First-principles data

Task: estimate the r2SCAN + harmonic transition-state theory result for a near-interface Si dangling bond backed by three Si, SiO$_{2}$ on Si(001), model 3 (0.8 Å into the Si from interface 2, total charge 0, reaction: Si• + HF → Si-F + H) (remark: one path at one site in one model; the released atom ends up bonded, not free; the products have a lower arrangement; only H's modes are counted; no tunnelling; not checked against measurements).
Answer: k$_{r}$,H/k$_{r}$,D at 125 °C 2.0 and k$_{r}$,H/k$_{r}$,D at 400 °C 1.6

Task: estimate the HSE06 result for the Zr-Ti pair (Zr$_{\mathrm{Hf}}$–Ti$_{\mathrm{Hf}}$) in monoclinic hafnium oxide (charge -2, spin 1, about C1 symmetry, nucleus: O with 3 Hf at 2.10 to 2.19 Å and 1 Ti at 2.25 Å, 2.25 Å from the atom with the most spin) (remark: the sign means little, as η is near 1).
Answer: ¹⁷O quadrupolar coupling constant C$_{Q}$ -0.65 MHz and asymmetry parameter η 0.90